Q: What does r2SCAN and r2SCAN+rVV10 give for Sr4Bi2S (Cmce)?
A: The electronic permittivity is 8.33, the refractive index is 2.89, the birefringence is 0.107, the reflectance below the gap is 0.236, the electronic polarisability is 44.4 Å³ per formula unit and the highest polar longitudinal frequency is 322 cm-1.

Task: estimate the r2SCAN meta-GGA result for orthorhombic YNiSn (Pnma, no. 62).
Answer: rms displacement along one axis at 0 K (Y) 0.040 Å, rms displacement along one axis at 0 K (Ni) 0.047 Å and rms displacement along one axis at 0 K (Sn) 0.036 Å

Q: What does r2SCAN meta-GGA give for ZnS (P3m1) (at 300 K)?
A: The frequency below which heat is carried (50%) is 48 cm-1 and the frequency below which heat is carried (90%) is 104 cm-1.

Task: estimate the r2SCAN+U+rVV10 result for orthorhombic CrOCl (Pmmn, no. 59) (at T = 300 K).
Answer: lattice thermal conductivity within one 100 nm grain (a) 25 W/(m K), lattice thermal conductivity within one 100 nm grain (b) 18 W/(m K) and lattice thermal conductivity within one 100 nm grain (c) 0.86 W/(m K)